DFT-PBE predicts that Ge1 Li2 Sr1 (space group Pmmn) has an atomic volume of 23.2 Å3/atom.
DFT-PBE gives Heusler CuAuZn2 a theoretical density of 11.04 g/cm³, a decomposition energy (negative if stable) of 9 meV/atom, a cohesion energy of 2.34 eV atom⁻¹ and a Fermi-level density of states of 0.25 per eV per atom.